DFT results

Sr2ScReO6 (space group No. 225) (biaxial ε_∥ = +1.5%, (001) plane) was studied in DFT (PBEsol) (remark: doubtful), where its spin polarization near the Fermi level equals 24.30 % and its maximum local spin moment equals 0.485 μB.

SbFeO3 (space group No. 161) (FM) was studied in DFT-LDA, where its spin polarization near the Fermi level equals -59.26 % and its maximum local spin moment equals 1.975 μB.

Fe2Au3 (space group No. 139) was studied in DFT (PBE) (remark: doubtful), where its spin polarization near the Fermi level equals -65.31 %.

Within DFT (PBEsol), Li6CoSb2 (space group No. 189) is found to have a spin polarization near the Fermi level of -48.20 % and a maximum local spin moment of 1.346 μB.